Computed values

With optB88-vdW//r²SCAN+rVV10, we obtain for bis(ethylcyclopentadienyl)ruthenium adsorbed on a full inhibitor layer of butyltrihydroxysilane (bound by Si(nBu)(OH)3 → SiC4H11O3* + ½ H2; 5.1 per nm²) on bare Ru(0001) (1.57 nm² cell) (remark: not checked against measurements) an E$_{ads}$ of the molecule (negative = bound) of -0.87 eV.
With optB88-vdW//r²SCAN+rVV10, we obtain for bis(1-dimethylamino-2-propoxo)copper adsorbed on a full inhibitor layer of (dimethylamino)trimethylsilane (bound by SiMe3(NMe2) + H* → SiC3H9* + C2H7N; 2.8 per nm²) on OH-terminated amorphous SiO$_2$ (4.1 OH nm⁻²) (1.45 nm² cell) (remark: not checked against measurements; crowded by its periodic images; one patch of a glass that a learned potential made; the slab has a lower form) an E$_{ads}$ of the molecule (negative = bound) of -1.01 eV.
With r²SCAN+rVV10, we obtain for the reaction C8H11O2Si* + H* → C6H6 + C2H6O2Si* at a full inhibitor layer of trimethoxy(phenyl)silane (bound by SiPh(OMe)3 + H* → SiC8H11O2* + CH4O; 1.8 per nm²) on OH-terminated amorphous Al$_2$O$_3$ (7.2 OH nm⁻²) (1.11 nm² cell) (remark: one patch of a glass that a learned potential made; the slab has a lower form) an atoms-in-molecules (AIM) charge of the reacting O atom at the transition state of -1.69 e, an atoms-in-molecules (AIM) charge of the reacting H atom at the transition state of 0.13 e, an atoms-in-molecules (AIM) charge of the reacting Si atom at the transition state of 3.17 e and an atoms-in-molecules (AIM) charge of the reacting C atom at the transition state of -0.12 e.
With ωB97M-V//r²SCAN+rVV10, we obtain for the reaction O-H* + HfCl4 → O-HfCl3* + HCl at a full inhibitor layer of dichlorodimethylsilane (bound by SiMe2Cl2 + H* → SiC2H6Cl* + HCl; 3.3 per nm²), less one molecule per cell, on amorphous HfO2 with 6.7 OH per nm² (1.19 nm² cell) (remark: not checked against measurements; one patch of a glass that a learned potential made) a TS energy relative to separated reactants of -0.14 eV, an E$_a$ from the adsorbed state of 1.27 eV, a transition-state energy difference between the inhibited and uninhibited surfaces (inhibited − uninhibited, each at its best site) of 1.47 eV, a reaction energy before product desorption, relative to the separated reactants of -0.42 eV and an E(separated products) − E(separated reactants) of -0.37 eV.
Calculations on tris(methylcyclopentadienyl)yttrium adsorbed on a-Si$_3$N$_4$ with 4.3 NH$_2$/nm² and 4.3 NH/nm² (1.16 nm² cell) with r²SCAN+rVV10 (remark: one patch of a glass that a learned potential made; the reference surface relaxed to a lower form; the slab has a lower form) yield a shortest distance from the molecule's Y to the surface's N of 2.56 Å, a maximum relative elongation of the molecule's Y–C bonds on adsorption of 5 % and a net charge of the adsorbed molecule by Bader charge analysis of -0.04 e.
Calculations on the reaction [C4H9S]* + Si(OH)(OtBu)3 → OH* + [C4H9S]Si(OtBu)3 (Si(OH)(OtBu)3 = tris(tert-butoxy)(hydroxy)silane) at a full inhibitor layer of butanethiol (bound by BuSH → C4H9S* + ½ H2; 5.9 per nm²) on Mo(110) (clean surface) (1.54 nm² cell) with rev-vdW-DF2//r²SCAN+rVV10 (remark: not checked against measurements; a surface atom is drawn up, over an unknown barrier; an inhibitor lifts off the surface, over an unknown barrier; from a constrained structure, not a true saddle) yield a TS energy relative to separated reactants of 8.47 eV and an E$_a$ from the adsorbed state of 9.03 eV.
With transition-state theory on HSE06-D3(BJ)//r²SCAN+rVV10, we obtain for the reaction O-H* + Ru(EtCp)2 → O-Ru(EtCp)* + EtCpH (Ru(EtCp)2 = bis(ethylcyclopentadienyl)ruthenium) at a full inhibitor layer of aniline (bound by aniline + OH* → C6H6N* + H2O; 4.9 per nm²), less one molecule per cell, on OH-terminated wurtzite ZnO(0001) with a bridging hydroxyl density of 5.6 nm⁻² (1.44 nm² cell, gas at 10 Pa) (remark: not checked against measurements; from a constrained structure, not a true saddle; the polar slab has an unscreened field; with estimated vibrations) an Arrhenius parameter E$_a$ for the rate constant from the adsorbed state at 250 °C of 6.19 eV, a log10[k(250 °C)/s⁻¹] for the adsorbed precursor state reacting of -46.7 and a log10 of the reactive sticking coefficient at 250 °C of -58.7.
With optB88-vdW//r²SCAN+rVV10, we obtain for the reaction [C6H6N]* + HfCp2Cl2 → Cl* + [C6H6N]Hf(C5H5)2Cl* (HfCp2Cl2 = dichlorobis(cyclopentadienyl)hafnium) at a full inhibitor layer of aniline (bound by aniline → C6H6N* + ½ H2; 2.7 per nm²) on W(110) (clean surface) (1.48 nm² cell) (remark: not checked against measurements) a reaction energy before product desorption, relative to the separated reactants of -0.94 eV.
Calculations on MoCl5 adsorbed on a full inhibitor layer of trimethoxy(propyl)silane (bound by Si(nPr)(OMe)3 + H* → SiC5H13O2* + CH4O; 1.6 per nm²) on amorphous Ta2O5 with 4.7 OH per nm² (1.27 nm² cell, gas at 10 Pa) with transition-state theory on HSE06-D3(BJ)//r²SCAN+rVV10 (remark: not checked against measurements; one patch of a glass that a learned potential made; the slab has a lower form; with estimated vibrations) yield a log10 θ$_{mol}$,eq (fractional, non-reactive) at 400 °C of -4.0.
Calculations on the reaction [C5HF6O2]* + Mo(CO)6 → [C5HF6O2]Mo(CO)5* + CO at a full inhibitor layer of hexafluoroacetylacetone (enol) (bound by Hhfac → C5HO2F6* + ½ H2; 2.8 per nm²) on bare (100) face of TiN (1.78 nm² cell, gas at 10 Pa) with transition-state theory on rev-vdW-DF2//r²SCAN+rVV10 (remark: not checked against measurements; from a constrained structure, not a true saddle; with estimated vibrations) yield a log10 of the reactive sticking coefficient at 250 °C of -54.0.
Calculations on the reaction Hf(NMe2)4 → Hf(NMe2)3* + NMe2* (Hf(NMe2)4 = tetrakis(dimethylamido)hafnium) at a full inhibitor layer of aniline (bound by aniline → C6H6N* + ½ H2; 3.7 per nm²) on Cu(110) (clean surface) (1.08 nm² cell, gas at 10 Pa) with transition-state theory on optB88-vdW//r²SCAN+rVV10 (remark: not checked against measurements; an unconfirmed saddle; with estimated vibrations) yield a log10[k(250 °C)/s⁻¹] for the adsorbed precursor state reacting of -15.0.
Calculations on tricarbonyl(trimethylenemethane)ruthenium adsorbed on a full inhibitor layer of butylphosphonic acid (bound by BuPO3H2 → PC4H10O3* + H*; 2.8 per nm²), less one molecule per cell, on wurtzite CoO(0001) with 5.7 bridging OH per nm² (a model of cobalt's native oxide) (1.40 nm² cell) with rev-vdW-DF2//r²SCAN+rVV10 (remark: not checked against measurements; this method nearly closes the oxide's gap) yield an E$_{ads}$ of the molecule (negative = bound) of -0.84 eV.